Calculated properties

Crystal, Symmetry, System, Theory, Remark, Result
BaPtSb, No. 187, "P_Sb center, substituted fraction x = 1/8", PBEsol, -, density of states within about 0.4 eV of the Fermi energy 0.621 states/eV per atom
Mo6PtAl, No. 200, -, LAK, -, density of states within about 0.4 eV of the Fermi energy 0.618 states/eV per atom
δ-WN, -, "Mo_W center, substituted fraction x = 1/18", PBE, -, density of states within about 0.4 eV of the Fermi energy 0.534 states/eV per atom
TaSi5Ge6, No. 115, "neutral Ta_i center, 24 atoms/cell", PBE, -, density of states within about 0.4 eV of the Fermi energy 0.369 states/eV per atom
ScTaC2, No. 166, "neutral V_Ta center, 28 atoms/cell", PBEsol, -, density of states within about 0.4 eV of the Fermi energy 0.336 states/eV per atom
MnCoAlIn, No. 74, -, LDA, -, density of states within about 0.4 eV of the Fermi energy 0.896 states/eV per atom; electron spin polarization in an energy window around EF -30.79 %; largest on-site spin moment 2.946 μ_B
Hf5ZrN6, No. 10, -, LDA, -, density of states within about 0.4 eV of the Fermi energy 0.287 states/eV per atom
ZrBr3, No. 193, "neutral V_Zr center, 24 atoms/cell", r2SCAN, "doubtful: the average over energy may be far from the value at the Fermi level itself, and can even change the other way", density of states within about 0.4 eV of the Fermi energy 0.013 states/eV per atom
Hf3Nb2Al3, No. 193, -, PBEsol, -, density of states within about 0.4 eV of the Fermi energy 0.716 states/eV per atom
Ti2CTe2, No. 69, -, optB88-vdW, -, density of states within about 0.4 eV of the Fermi energy 0.653 states/eV per atom
Hf2TiNbN4, No. 10, "Bi_Hf center (site 2 of 2), substituted fraction x = 1/8", PBE, -, density of states within about 0.4 eV of the Fermi energy 0.391 states/eV per atom
Th5Bi3, P63/mcm, "Sr substituting for Th (8-fold site), 1 in 20", r2SCAN, -, density of states within about 0.4 eV of the Fermi energy 1.086 states/eV per atom